Computed values

When Sn0.68Ga0.21Hf0.11O1.895 glass is calculated with r2SCAN with HSE06's shift (remark: a learned potential made the glass), the index of refraction at 633 nm is 2.032.